Task: estimate the r²SCAN result for thallium(I) phosphate [P63] (remark: signs depend on the cell's orientation).
Answer: SHG tensor component d33 -11.6 pm/V and SHG tensor component d31 2.73 pm/V

Task: estimate the r²SCAN result for In2SnTe4 [I-4] (remark: signs depend on the cell's orientation).
Answer: SHG tensor component d14 301 pm/V and SHG tensor component d31 23.9 pm/V

Q: What does r²SCAN give for MgBe2Te3 [Cc] (remark: signs depend on the cell's orientation)?
A: The SHG tensor component d33 is -9.88 pm/V, the SHG tensor component d11 is 8.58 pm/V, the SHG tensor component d12 is -7.88 pm/V, the SHG tensor component d32 is 5.63 pm/V, the SHG tensor component d31 is 5.60 pm/V and the SHG tensor component d13 is -0.44 pm/V.

Q: What does r²SCAN give for titanium orthosilicate [F-43m] (remark: signs depend on the cell's orientation)?
A: The SHG tensor component d14 is 4.72 pm/V.

Task: estimate the r²SCAN result for RbB5O6(OH)4·2H2O [Aea2] (remark: signs depend on the cell's orientation).
Answer: SHG tensor component d33 -0.12 pm/V, SHG tensor component d31 0.02 pm/V and SHG tensor component d32 0.00 pm/V

Q: What does r²SCAN give for Y4Al4O11 [P1] (remark: signs depend on the cell's orientation)?
A: The SHG tensor component d11 is -1.71 pm/V, the SHG tensor component d23 is -1.24 pm/V, the SHG tensor component d13 is -0.67 pm/V and the SHG tensor component d31 is 0.33 pm/V.

Q: What does r²SCAN give for Zn2TiON2 [Cmc21] (remark: signs depend on the cell's orientation)?
A: The SHG tensor component d33 is 19.4 pm/V, the SHG tensor component d31 is -10.3 pm/V and the SHG tensor component d32 is -2.22 pm/V.

Task: estimate the r²SCAN result for SrSi7N10 [Pc] (remark: signs depend on the cell's orientation).
Answer: SHG tensor component d31 -0.85 pm/V, SHG tensor component d12 0.66 pm/V, SHG tensor component d13 -0.61 pm/V, SHG tensor component d11 -0.24 pm/V, SHG tensor component d32 0.20 pm/V and SHG tensor component d33 0.04 pm/V

Q: What does r²SCAN give for orthorhombic potassium dihydrogen phosphate (remark: signs depend on the cell's orientation)?
A: The SHG tensor component d32 is 0.49 pm/V, the SHG tensor component d31 is -0.29 pm/V and the SHG tensor component d33 is 0.02 pm/V.

Q: What does r²SCAN give for phosphenic fluoride [P212121] (remark: signs depend on the cell's orientation)?
A: The SHG tensor component d14 is -0.07 pm/V.

Q: What does r²SCAN give for Ca3GeS4 [Pmm2] (remark: signs depend on the cell's orientation)?
A: The SHG tensor component d31 is -149 pm/V, the SHG tensor component d33 is -38.7 pm/V and the SHG tensor component d32 is -4.92 pm/V.

Q: What does r²SCAN give for Cu3PSe2S2 [Pmn21] (remark: signs depend on the cell's orientation)?
A: The SHG tensor component d33 is -112 pm/V, the SHG tensor component d32 is 31.0 pm/V and the SHG tensor component d31 is 11.5 pm/V.

Task: estimate the r²SCAN result for Zr3SnO8 [P-43m] (remark: signs depend on the cell's orientation).
Answer: SHG tensor component d14 -4.61 pm/V

Task: estimate the r²SCAN result for Ag3PSe4 [I-42m] (remark: signs depend on the cell's orientation).
Answer: SHG tensor component d14 -72.6 pm/V

Q: What does r²SCAN give for Ca4SbAsO [I4mm] (remark: signs depend on the cell's orientation)?
A: The SHG tensor component d33 is 4.19 pm/V and the SHG tensor component d31 is -2.64 pm/V.

Q: What does r²SCAN give for BaCaAuSb [F-43m] (remark: signs depend on the cell's orientation)?
A: The SHG tensor component d14 is -134 pm/V.

Task: estimate the r²SCAN result for lanthanum tantalate [Cmc21] (remark: signs depend on the cell's orientation).
Answer: SHG tensor component d33 5.39 pm/V, SHG tensor component d31 2.35 pm/V and SHG tensor component d32 0.50 pm/V

Q: What does r²SCAN give for Sr2VO3(PO4) [Cm] (remark: signs depend on the cell's orientation)?
A: The SHG tensor component d11 is 9.38 pm/V, the SHG tensor component d31 is -2.11 pm/V, the SHG tensor component d33 is -0.46 pm/V, the SHG tensor component d32 is 0.42 pm/V, the SHG tensor component d13 is 0.23 pm/V and the SHG tensor component d12 is -0.04 pm/V.

Task: estimate the r²SCAN result for Ba3Nb6Si4O26 [P-62m] (remark: signs depend on the cell's orientation).
Answer: SHG tensor component d11 1.43 pm/V

Task: estimate the r²SCAN result for BaAg2SiSeS3 [P1] (remark: signs depend on the cell's orientation).
Answer: SHG tensor component d33 1.28 pm/V, SHG tensor component d16 -0.57 pm/V, SHG tensor component d32 -0.53 pm/V and SHG tensor component d14 -0.35 pm/V

Task: estimate the r²SCAN result for I-copper tungsten sulfide (remark: signs depend on the cell's orientation).
Answer: SHG tensor component d14 26.3 pm/V

Task: estimate the r²SCAN result for lead tetraborate [Pmn21] (remark: signs depend on the cell's orientation).
Answer: SHG tensor component d33 2.14 pm/V, SHG tensor component d32 -1.54 pm/V and SHG tensor component d31 -1.51 pm/V

Q: What does r²SCAN give for Bi4MgO8 [P1] (remark: signs depend on the cell's orientation)?
A: The SHG tensor component d14 is -2.53 pm/V, the SHG tensor component d13 is -2.39 pm/V, the SHG tensor component d12 is 0.29 pm/V and the SHG tensor component d23 is 0.10 pm/V.

Task: estimate the r²SCAN result for BaSi7N10 [Pc] (remark: signs depend on the cell's orientation).
Answer: SHG tensor component d31 -0.92 pm/V, SHG tensor component d13 -0.80 pm/V, SHG tensor component d12 0.65 pm/V, SHG tensor component d32 0.26 pm/V, SHG tensor component d33 0.11 pm/V and SHG tensor component d11 -0.03 pm/V

Q: What does r²SCAN give for silver gallium sulfide [Pna21] (remark: signs depend on the cell's orientation)?
A: The SHG tensor component d33 is -19.8 pm/V, the SHG tensor component d31 is 7.21 pm/V and the SHG tensor component d32 is 6.91 pm/V.

Q: What does r²SCAN give for GaAlSb2 [P-4m2] (remark: signs depend on the cell's orientation)?
A: The SHG tensor component d31 is -160 pm/V.

Task: estimate the r²SCAN result for Ba4In6O13 [Iba2] (remark: signs depend on the cell's orientation).
Answer: SHG tensor component d33 -3.15 pm/V, SHG tensor component d32 -2.00 pm/V and SHG tensor component d31 -0.28 pm/V

Task: estimate the r²SCAN result for BaCu2HfS4 [I222] (remark: signs depend on the cell's orientation).
Answer: SHG tensor component d14 -8.21 pm/V

Q: What does r²SCAN give for LiC5H3O2N4·2H2O [P1] (remark: signs depend on the cell's orientation)?
A: The SHG tensor component d33 is -1.60 pm/V, the SHG tensor component d23 is 0.93 pm/V, the SHG tensor component d12 is 0.79 pm/V, the SHG tensor component d14 is -0.79 pm/V, the SHG tensor component d22 is -0.78 pm/V and the SHG tensor component d11 is 0.67 pm/V.

Q: What does r²SCAN give for MgGaAlS4 [I-4] (remark: signs depend on the cell's orientation)?
A: The SHG tensor component d14 is -7.87 pm/V and the SHG tensor component d31 is 0.11 pm/V.

Q: What does r²SCAN give for CaAl2Si6O16 [P1] (remark: signs depend on the cell's orientation)?
A: The SHG tensor component d16 is -0.19 pm/V, the SHG tensor component d13 is 0.12 pm/V, the SHG tensor component d11 is -0.11 pm/V, the SHG tensor component d31 is -0.07 pm/V, the SHG tensor component d23 is -0.05 pm/V and the SHG tensor component d22 is 0.04 pm/V.

Task: estimate the r²SCAN result for kesterite Ag2ZnGeS4 [I-4] (remark: signs depend on the cell's orientation).
Answer: SHG tensor component d14 20.5 pm/V and SHG tensor component d31 0.71 pm/V